Simulation summary

| crystal | space group | system | theory | remark | result |
|---|---|---|---|---|---|
| sulvanite Cu3VS4 | - | temperature: 300 | Boltzmann equation in the hybrid HSE06 | - | mean phonon thermal conductivity at 300 K from Boltzmann transport with the HSE06 hybrid functional 7.73 W/m·K; lattice contribution to the thermal conductivity at 300 K, minimized over direction (Boltzmann equation, HSE06 hybrid functional) 7.73 W/m·K; highest-to-lowest directional ratio of lattice thermal conductivity κl at 300 K obtained by solving the BTE with HSE06 1.00; HSE06 mean relative line width of the phonon modes at 300 K from the Peierls-Boltzmann equation 2.30 %; relative coherence contribution to the lattice thermal conductivity at 300 K (BTE, HSE06) 1.44 % |
| tetragonal La2SnTe | I41/amd | temperature: 300, grain: 20 | Boltzmann equation in the hybrid HSE06 | without scattering by electrons; metallic, and in good metals electrons carry most of the heat; the lattice part leaves out scattering by electrons, so may be too high | mean phonon thermal conductivity at 300 K from Boltzmann transport with the HSE06 hybrid functional 18.25 W/m·K; lattice contribution to the thermal conductivity at 300 K, minimized over direction (Boltzmann equation, HSE06 hybrid functional) 14.67 W/m·K; highest-to-lowest directional ratio of lattice thermal conductivity κl at 300 K obtained by solving the BTE with HSE06 1.37; directionally averaged HSE06 κL at 300 K with 20 nm grains 5.26 W/m·K |
| monoclinic LiSrSbS3 | P21/c | temperature: 300 | Boltzmann equation in the hybrid HSE06 | - | mean phonon thermal conductivity at 300 K from Boltzmann transport with the HSE06 hybrid functional 1.22 W/m·K; lattice contribution to the thermal conductivity at 300 K, minimized over direction (Boltzmann equation, HSE06 hybrid functional) 1.08 W/m·K; highest-to-lowest directional ratio of lattice thermal conductivity κl at 300 K obtained by solving the BTE with HSE06 1.30; HSE06 mean relative line width of the phonon modes at 300 K from the Peierls-Boltzmann equation 4.24 %; relative coherence contribution to the lattice thermal conductivity at 300 K (BTE, HSE06) 16.34 % |
| tetragonal SrCdCl4 | I41/a | temperature: 300 | Boltzmann equation in the hybrid HSE06 | - | mean phonon thermal conductivity at 300 K from Boltzmann transport with the HSE06 hybrid functional 0.80 W/m·K; lattice contribution to the thermal conductivity at 300 K, minimized over direction (Boltzmann equation, HSE06 hybrid functional) 0.72 W/m·K; highest-to-lowest directional ratio of lattice thermal conductivity κl at 300 K obtained by solving the BTE with HSE06 1.15; HSE06 mean relative line width of the phonon modes at 300 K from the Peierls-Boltzmann equation 6.07 %; relative coherence contribution to the lattice thermal conductivity at 300 K (BTE, HSE06) 27.69 % |
| K2SnTe5 | I4/mcm | temperature: 300 | Boltzmann equation in the hybrid HSE06 | - | mean phonon thermal conductivity at 300 K from Boltzmann transport with the HSE06 hybrid functional 0.50 W/m·K; lattice contribution to the thermal conductivity at 300 K, minimized over direction (Boltzmann equation, HSE06 hybrid functional) 0.31 W/m·K; highest-to-lowest directional ratio of lattice thermal conductivity κl at 300 K obtained by solving the BTE with HSE06 2.86; HSE06 mean relative line width of the phonon modes at 300 K from the Peierls-Boltzmann equation 5.70 %; relative coherence contribution to the lattice thermal conductivity at 300 K (BTE, HSE06) 27.00 % |
| orthorhombic ZnAlON | Pmc21 | temperature: 300 | Boltzmann equation in the hybrid HSE06 | - | mean phonon thermal conductivity at 300 K from Boltzmann transport with the HSE06 hybrid functional 26.63 W/m·K; lattice contribution to the thermal conductivity at 300 K, minimized over direction (Boltzmann equation, HSE06 hybrid functional) 23.12 W/m·K; highest-to-lowest directional ratio of lattice thermal conductivity κl at 300 K obtained by solving the BTE with HSE06 1.30; HSE06 mean relative line width of the phonon modes at 300 K from the Peierls-Boltzmann equation 1.04 %; relative coherence contribution to the lattice thermal conductivity at 300 K (BTE, HSE06) 0.62 % |
| orthorhombic Hg2ZnTe3 | Imm2 | temperature: 300 | Boltzmann equation in the hybrid HSE06 | - | mean phonon thermal conductivity at 300 K from Boltzmann transport with the HSE06 hybrid functional 1.41 W/m·K; lattice contribution to the thermal conductivity at 300 K, minimized over direction (Boltzmann equation, HSE06 hybrid functional) 1.33 W/m·K; highest-to-lowest directional ratio of lattice thermal conductivity κl at 300 K obtained by solving the BTE with HSE06 1.16; HSE06 mean relative line width of the phonon modes at 300 K from the Peierls-Boltzmann equation 4.74 %; relative coherence contribution to the lattice thermal conductivity at 300 K (BTE, HSE06) 4.74 % |
| HfV2O6 | Pmn21 | temperature: 300 | Boltzmann equation in the hybrid HSE06 | without scattering by spins, k-mesh untested | mean phonon thermal conductivity at 300 K from Boltzmann transport with the HSE06 hybrid functional 4.71 W/m·K; lattice contribution to the thermal conductivity at 300 K, minimized over direction (Boltzmann equation, HSE06 hybrid functional) 4.60 W/m·K; highest-to-lowest directional ratio of lattice thermal conductivity κl at 300 K obtained by solving the BTE with HSE06 1.06 |
| MgHgS2 | P-4m2 | temperature: 300 | Boltzmann equation in the hybrid HSE06 | - | mean phonon thermal conductivity at 300 K from Boltzmann transport with the HSE06 hybrid functional 3.49 W/m·K; lattice contribution to the thermal conductivity at 300 K, minimized over direction (Boltzmann equation, HSE06 hybrid functional) 2.25 W/m·K; highest-to-lowest directional ratio of lattice thermal conductivity κl at 300 K obtained by solving the BTE with HSE06 1.83; HSE06 mean relative line width of the phonon modes at 300 K from the Peierls-Boltzmann equation 3.20 %; relative coherence contribution to the lattice thermal conductivity at 300 K (BTE, HSE06) 3.00 % |
| rhombohedral CuMnCl3 | R-3 | temperature: 300 | Boltzmann equation in the hybrid HSE06+D3 | without scattering by spins | mean phonon thermal conductivity at 300 K from Boltzmann transport with the HSE06 hybrid functional 1.82 W/m·K; lattice contribution to the thermal conductivity at 300 K, minimized over direction (Boltzmann equation, HSE06 hybrid functional) 0.93 W/m·K; highest-to-lowest directional ratio of lattice thermal conductivity κl at 300 K obtained by solving the BTE with HSE06 2.43 |
| wolframite indium tantalate | - | temperature: 300 | Boltzmann equation in the hybrid HSE06 | - | mean phonon thermal conductivity at 300 K from Boltzmann transport with the HSE06 hybrid functional 12.16 W/m·K; lattice contribution to the thermal conductivity at 300 K, minimized over direction (Boltzmann equation, HSE06 hybrid functional) 9.06 W/m·K; highest-to-lowest directional ratio of lattice thermal conductivity κl at 300 K obtained by solving the BTE with HSE06 1.70; HSE06 mean relative line width of the phonon modes at 300 K from the Peierls-Boltzmann equation 1.47 %; relative coherence contribution to the lattice thermal conductivity at 300 K (BTE, HSE06) 2.86 % |
| brannerite-type MgV2O6 | C2/m | temperature: 300 | Boltzmann equation in the hybrid HSE06 | relaxed again to an a axis 7% longer than its try's | mean phonon thermal conductivity at 300 K from Boltzmann transport with the HSE06 hybrid functional 2.62 W/m·K; lattice contribution to the thermal conductivity at 300 K, minimized over direction (Boltzmann equation, HSE06 hybrid functional) 1.53 W/m·K; highest-to-lowest directional ratio of lattice thermal conductivity κl at 300 K obtained by solving the BTE with HSE06 2.42; HSE06 mean relative line width of the phonon modes at 300 K from the Peierls-Boltzmann equation 6.80 %; relative coherence contribution to the lattice thermal conductivity at 300 K (BTE, HSE06) 20.00 % |
| tetragonal Ba4Hf3O10 | I4/mmm | temperature: 300 | Boltzmann equation in the hybrid HSE06 | - | mean phonon thermal conductivity at 300 K from Boltzmann transport with the HSE06 hybrid functional 3.88 W/m·K; lattice contribution to the thermal conductivity at 300 K, minimized over direction (Boltzmann equation, HSE06 hybrid functional) 2.44 W/m·K; highest-to-lowest directional ratio of lattice thermal conductivity κl at 300 K obtained by solving the BTE with HSE06 1.89; HSE06 mean relative line width of the phonon modes at 300 K from the Peierls-Boltzmann equation 2.81 %; relative coherence contribution to the lattice thermal conductivity at 300 K (BTE, HSE06) 13.07 % |
| monoclinic CaAl4O7 (calcium dialuminate) | C2/c | temperature: 300 | Boltzmann equation in the hybrid HSE06 | - | mean phonon thermal conductivity at 300 K from Boltzmann transport with the HSE06 hybrid functional 9.74 W/m·K; lattice contribution to the thermal conductivity at 300 K, minimized over direction (Boltzmann equation, HSE06 hybrid functional) 8.10 W/m·K; highest-to-lowest directional ratio of lattice thermal conductivity κl at 300 K obtained by solving the BTE with HSE06 1.51; HSE06 mean relative line width of the phonon modes at 300 K from the Peierls-Boltzmann equation 1.19 %; relative coherence contribution to the lattice thermal conductivity at 300 K (BTE, HSE06) 7.18 % |
| monoclinic AgCuHgSiS4 | Pc | temperature: 300 | Boltzmann equation in the hybrid HSE06 | - | mean phonon thermal conductivity at 300 K from Boltzmann transport with the HSE06 hybrid functional 0.93 W/m·K; lattice contribution to the thermal conductivity at 300 K, minimized over direction (Boltzmann equation, HSE06 hybrid functional) 0.81 W/m·K; highest-to-lowest directional ratio of lattice thermal conductivity κl at 300 K obtained by solving the BTE with HSE06 1.33; HSE06 mean relative line width of the phonon modes at 300 K from the Peierls-Boltzmann equation 5.43 %; relative coherence contribution to the lattice thermal conductivity at 300 K (BTE, HSE06) 15.41 % |
| triclinic V2Si2O7 | P-1 | temperature: 300 | Boltzmann equation in the hybrid HSE06 | without scattering by spins | mean phonon thermal conductivity at 300 K from Boltzmann transport with the HSE06 hybrid functional 6.37 W/m·K; lattice contribution to the thermal conductivity at 300 K, minimized over direction (Boltzmann equation, HSE06 hybrid functional) 6.20 W/m·K; highest-to-lowest directional ratio of lattice thermal conductivity κl at 300 K obtained by solving the BTE with HSE06 1.05 |